Simulation summary

Q: What does r2SCAN on r2SCAN+rVV10 geometries give for the reaction Si-N + HCl → Si-Cl + H-N of one molecule with one Si-N bond in silicon-rich amorphous SiN:H containing 13 at.% hydrogen (modeled as Si52N56H16) (averaged over 3 representative bonds) (remark: the same calculation in r2SCAN+rVV10 missed its lab check on reaction energies; the glass is a bond-switching model; many such bonds gave no path; at some sites the attacked bond doesn't fully break)?
A: The reaction energy (from the free gas and the empty glass, negative if favourable) is 1.01 eV.

Q: What does PBEsol on HSE06 geometries give for S on C's site next to S on C's site in 4H-SiC [P63mc] (4H polytype, charge +1, spin 1/2, on the hexagonal site of C and the quasi-cubic site of C, about Cs symmetry, nucleus: Si with 3 C at 1.84 to 1.86 Å and 1 S at 2.29 Å, with the most spin)?
A: The net spin on the atom (in its Voronoi cell) is 0.190 electrons.

Task: estimate the HSE06 result for the point defect Hf_Al in wurtzite AlN [P6_3mc] (charge 0, spin 1/2, about Cs symmetry, nucleus: N with 4 Al at 1.87 to 1.90 Å, 3.55 Å from the atom with the most spin).
Answer: net p spin on the atom (in its PAW sphere) 0.020 electrons

Task: estimate the DLPNO-CCSD(T)/CBS//B3LYP-D4 plus ωB97M-V/SMD solvation result for the aqueous cleavage of the B-O bond of B(OH)2-OSi(OH)3 (a cluster model of borosilicate glass) by acid hydrolysis with H3O⁺ (2 further explicit waters, etchant at 1 mol/L, associative path) (remark: this method missed its lab check; the change with temperature is unreliable; probably too high, as the hydronium must stay beside the bond).
Answer: log10 of the Eyring rate per bond in s⁻¹ (80 °C, 1 mol/L of etchant) 0.6 and log10 of the Eyring rate per bond in s⁻¹ (160 °C, 1 mol/L of etchant) 1.2

Task: estimate the HSE06 result for the point defect Cr_i in Ge-I (at the measured lattice, charge +1, spin 5/2, about Td symmetry, nucleus: Ge with 4 Ge at 2.43 to 2.44 Å, 5.01 Å from the atom with the most spin, mean of 4 alike).
Answer: net spin on the atom (in its Voronoi cell) 0.003 electrons, net s spin on the atom (in its PAW sphere) 0.003 electrons, net p spin on the atom (in its PAW sphere) -0.002 electrons and net d spin on the atom (in its PAW sphere) 0.001 electrons

Q: What does HISS give for the H_i–Ge_Si pair in β-Si3N4 (net spin moment: 0 μB for charge +1, 1 μB for charge 0) (remark: it has rearranged away from the named sites; one charge is never the lowest (negative U); one vibration describes it poorly; from an extrapolated curve; such values missed their lab check)?
A: The Huang Rhys factor (charge 0, from the geometry of charge +1) is 73.

Task: estimate the r2SCAN ΔSCF on r2SCAN+rVV10 geometries result for an O atom (in C9H17N2O3Zr; bonded to 2 O) of the adsorbed product of the step O-Zr(C5H5)(NMe2)2* + O3 → O-Zr(NMe2)2(C5H5O3)* (earlier: ZrCp(NMe2)3 binds at O-H and loses NMe2 as HNMe2) on α-cristobalite SiO2(101) slab with single (Q3) silanols at a coverage of 4.9 nm⁻² (adsorbed at an areal density of 0.61/nm²) (remark: not checked against measurements; the product may have lower forms; less sure, as electrons probably drifted into a level that the hole pulls down).
Answer: core-level O 1s binding-energy shift (relative to O bonded to 2 O in gaseous O3) -7.20 eV and final-state (screening) part of the O 1s shift (relative to O bonded to 2 O in gaseous O3) -2.99 eV

Task: estimate the r2SCAN+rVV10 result for a free-standing (010) film of 6 cation layers cut from polar orthorhombic (Pca21) ZrO2 (polar axis c, with 1 × (O replaced by 2 F) on each face per 27 Å² cell) (remark: not checked against measurements; the bare film is only metastable).
Answer: energy change from the bare film (per O replaced by 2 F, taking up HF and giving off H2O, negative if favorable) -2.668 eV and change in ionisation energy from the bare film (from the bulk band edge, mean of both faces) 1.21 eV

Q: What does harmonic transition-state theory on optB88-vdW//rev-vdW-DF2 give for the reaction H2* + Cl* → HCl* + H* on Al-terminated γ-TiAl(110) precovered with 11.0 Cl per nm² (lateral cell area: 1.37 nm²) (remark: the same calculation in rev-vdW-DF2 missed its lab check on clean surfaces' barriers; the surface itself rearranges; the layer rearranges into a lower form than its reference; the layer has a lower arrangement that the search missed; the barrier may be too high, as the path starts above the reactants' lowest state; may include a further rebuilding of the surface; the layer is metastable)?
A: The log10 of the forward rate constant in s⁻¹ (200 °C, per site at unit coverages) is -23.5, the log10 of the forward rate constant in s⁻¹ (300 °C, per site at unit coverages) is -17.8 and the log10 of the forward rate constant in s⁻¹ (400 °C, per site at unit coverages) is -13.7.

Task: estimate the PBEsol on r2SCAN geometries result for an extra La atom in amorphous MgSiO3 (charge +1, Fermi level at mid-gap, mean over cells' lowest sites) (remark: not checked against measurements; a learned potential made the glass).
Answer: solution energy (against bulk La) -2.26 eV and solution energy (against a free La atom) -7.00 eV

Task: estimate the PBEsol on rescaled r2SCAN geometries result for a free-standing 1.19 nm thick (110) film of ZrSi2 [Cmcm] (20 atomic layers, both faces Si-terminated and cut 0.37 Å above the next Si layer, 300 K, current along [1-10]) (remark: not checked against measurements).
Answer: ballistic conductance per width 3.64 G₀/nm, ballistic conductance per cross-sectional area 0.238 ×10¹⁵ S/m², ratio to the bulk's ballistic conductance per area 0.986 and ratio to the bulk's conductivity (at the same constant relaxation time) 0.641

Q: What does optB88-vdW//rev-vdW-DF2 give for the reaction CuCl* + H* → Cu* + HCl* on Al/Cu-terminated θ-CuAl2(101) (remark: the same calculation in rev-vdW-DF2 missed its lab check; the saddle is only one stage's, and another may be higher; DFT didn't follow the whole path)?
A: The activation barrier from the separately adsorbed reactants is 1.61 eV.

Q: What does r2SCAN with a full core hole give for an O atom (neighbours Zn at 1.95 Å (which has 4 O), Zn at 1.98 Å (4 O), Zn at 1.98 Å (4 O), Zn at 2.04 Å (4 O)) in amorphous In-Ga-Zn oxide (In:Ga:Zn = 2:1:3) (defect-free, quenched sample 4, 1 eV broadening, energy scale calibrated to ZnO's measured peak) (remark: not checked against measurements; a learned potential made the glass)?
A: The peak cross-section of the O K-edge absorption (1st of 3 peaks) is 0.76 Mb, the peak cross-section of the O K-edge absorption (2nd of 3 peaks) is 1.14 Mb and the peak cross-section of the O K-edge absorption (3rd of 3 peaks) is 0.41 Mb.

Task: estimate the ωB97M-V/C-PCM//B3LYP-D4 result for the HF-promoted aqueous-phase hydrolysis of the Si-O linkage in the Si(OSiH3)3-OH cluster representing SiO2 (associative attack at 1 molar etchant, with 3 more water molecules included explicitly) (remark: this method missed its lab check).
Answer: Gibbs energy of the reactant complex relative to the separated reactants (25 °C) 28.7 kJ/mol, Gibbs energy of the first transition state relative to the separated reactants (Si-O forms and 3 H transfers, 25 °C) 89.6 kJ/mol, Gibbs energy of the intermediate relative to the separated reactants (adduct, 25 °C) 64.0 kJ/mol, Gibbs energy of the second transition state relative to the separated reactants (Si-O breaks, 25 °C) 66.0 kJ/mol and Gibbs energy of the product complex relative to the separated reactants (25 °C) 31.2 kJ/mol

Q: What does r2SCAN give for the point defect Si_Hf in tetragonal HfSiO4 [I4_1/amd] (net spin moment: 0 μB for charge 0, 1 μB for charge -1) (remark: such values missed their lab check)?
A: The relaxation energy (charge 0, from the geometry of charge -1) is 2.11 eV, the Huang Rhys factor (charge 0, from the geometry of charge -1) is 55, the effective phonon energy (charge 0, along the 0/-1 configuration coordinate) is 35 meV, the effective phonon energy (charge -1, along the 0/-1 configuration coordinate) is 23 meV and the emission width at 0 K (hole capture at charge -1) is 0.49 eV.

Task: estimate the harmonic transition-state theory on rev-vdW-DF2 result for the reaction Al(EtCp)* → Al* + (EtCp)* on Al-terminated Ni2Al3(10-11) (remark: this method missed its lab check on barriers; DFT didn't follow the whole path).
Answer: log10 of the forward rate constant in s⁻¹ (200 °C) 5.8, log10 of the forward rate constant in s⁻¹ (300 °C) 6.8, log10 of the forward rate constant in s⁻¹ (400 °C) 7.4, log10 of the backward rate constant in s⁻¹ (300 °C, per site at unit coverages) 1.1 and log10 of the reaction probability per collision from the gas (300 °C) 0.0